Pca2₁ ZrO2 with Al on 12.5% and Nb on 12.5% of the cation sites, σ = 0, one Zr24Al4Nb4O64 SQS supercell, coherent polarization reversal with polar/spacer layer exchange by r2SCAN+rVV10 -> average anion displacement relative to the cations 0.384 angstrom, effective charge per anion over the polarization reversal path -1.94 e